Computed values

Ni3Ga4 (C2/m, No. 12) by DFT-PBEsol -> E_form -0.31 eV/atom
Ta2Nb2CN3 (P3m1) by DFT (LDA) (remark: doubtful: it includes the strain energy of another functional's geometry) -> E_form -1.30 eV/atom
SnSSe, sheet by PBE+D3(BJ) -> min. optical phonon freq. at Γ (imag. as negative) 132.1 cm⁻¹
MnFePtNi (Pmmm, No. 47), (100) biaxial strain, ε = +2% by DFT-PBEsol (remark: not the ground state) -> maximum first-shell bond length around iron 2.633 Å, perpendicular strain ε⊥ along the (100) normal -2.244 %
BaCaHf2O6 (P4mm, No. 99), ordered, space group P4mm, 33% unlike pairs by DFT (LDA) -> ΔE relative to the I4mm configuration 14.38 meV/atom
SrBaZr2O6 (P4/mmm, No. 123), uniaxial strain ε = -0.75% along [100] by PBE0@PBE -> computed minimum direct energy gap 6.094 eV
CdBe3S2Se2 (P3m1, No. 156) by DFT-PBE -> density 4.041 g/cm³, mean nearest-neighbor separation 2.197 Å, lattice parameter along the a axis 3.714 Å, unit cell dimension c 12.44 Å, ⟨d⟩ from the Be site to its 4 NNs 2.231 Å
In3AsSb2 (Imm2), +2.25% biaxial strain in the (001) plane, other dimensions held by PET-OMAD-S (machine-learned potential) -> total energy per atom referenced to zero strain 9.485 meV/atom, average in-plane stress (σxx + σyy)/2 (tensile > 0) 1.970 GPa
Ca4NSbBr2 (I-4m2), at 1 GPa by DFT-PBEsol -> relative change in volume ΔV/V0 -2.388 %
delta-HAlO2 (Pnnm, No. 58) by revPBE -> computed minimum direct energy gap 6.283 eV
SiO2 (Ima2, No. 46), (001) biaxial strain, ε = -1.6% by DFT-PBEsol (remark: doubtful) -> lattice parameter along the a axis 9.666 Å, cell length b 8.506 Å, unit cell dimension c 5.136 Å, perpendicular strain ε⊥ along the (001) normal -0.078 %
HfTaC2 (P4/mmm, No. 123), lattice fixed to that of TiTaC2 by DFT-PBE -> K0 410 GPa
ScIn3O6 (P-3m1, No. 164) by HSEsol -> computed bandgap energy 2.31 eV
NbV2MoS6 (R3, No. 146), (0001) biaxial strain, ε = +1.5% by BLYP (remark: doubtful: it relaxed to a cell whose proportions differ from the given one's by over 8%) -> average DOS within approximately ±0.2 eV of the Fermi level 0.629 states/eV per atom, spin polarisation of the electronic states near the Fermi level 53.14 %, maximum atom-resolved spin moment 1.963 μB, total energy per atom referenced to zero strain 1.260 meV/atom, average in-plane stress (σxx + σyy)/2 (tensile > 0) 1.092 GPa
KCu4In6 (P-6m2, No. 187) by DFT-PBEsol -> computed bandgap energy 0.00 eV
rock-salt KI by DFT (LDA) -> computed minimum direct energy gap 3.902 eV; vs lab value: band gap = 6.3 eV (rocksalt, 80 K, direct, Γ15(3/2)-Γ1 interband threshold, optical absorption)
CoNi2Fe2 (R3m, No. 160) by AM05 -> magnetic moment 1.58 μB per atom
ordered Sn0.5Ge0.5 (F222, No. 22) by LAK -> average DOS within approximately ±0.2 eV of the Fermi level 0.398 states/eV per atom
Li2BiAsF12 (P-1) by PET-MAD-S 1.6 (machine-learned potential) -> E_form -2.48 eV/atom
NaLiNb2O6 (R3, No. 146), under 4 GPa pressure by DFT-PBEsol (remark: doubtful) -> maximum first-shell bond length around lithium 2.196 Å
Hf2IrAgSn2 (R3m, No. 160) by DFT (LDA) -> harmonic average of the effective mass of holes over crystal directions 0.419 mₑ, G_Hill 63.20 GPa, Hill-averaged Young's modulus 165.1 GPa, second-order elastic constant C11 235.2 GPa, second-order elastic constant C12 100.4 GPa
In3B3P5As (P3m1), -2% uniaxial strain along [0001] by MACE-MPA-0 (machine-learned potential) -> volume 18.9 A^3/atom
In5GaTe2Se4, freestanding sheet by LAK (remark: doubtful) -> ionization potential 5.78 eV
TaC (P63/mmc, No. 194), lattice fixed to that of TaN by revPBE -> computed bandgap energy 0.00 eV
LaYAl2O6 (P-3m1, No. 164) by SevenNet-0 (machine-learned potential) -> second-order elastic constant C44 106.6 GPa
TaW2Mo2 (Fmm2, No. 42), strained +1.5% in shear between [001] and [100] by PET-OMat-S (machine-learned potential) -> total energy per atom referenced to zero strain 1.165 meV/atom, shearing stress (τ) 1.507 GPa
PbHfNP, freestanding sheet, ε_biax = -3% in plane by DFT-PBE (remark: doubtful) -> E_vac − EF 5.10 eV
Na3AgCr2O6 (P6322, No. 182) by PBE+U -> volume 13.8 A^3/atom
MgZnSSe (P3m1, No. 156) by DFT-PBEsol (remark: without LO-TO splitting) -> highest-frequency Γ mode without LO–TO splitting 349 cm⁻¹
ordered Mg0.5Cd0.5Se (Aem2, No. 39) by PET-OMat-S (machine-learned potential) -> volume 28.4 A^3/atom
VCl2 (C2/m, No. 12), (001) biaxial strain, ε = -3% by PBE+D3(BJ) -> magnetic moment 0.00 μB per atom
Ga4PAs2Sb (Amm2) by PET-OMat-S (machine-learned potential) -> G_Hill 35.92 GPa, Hill-averaged Young's modulus 89.01 GPa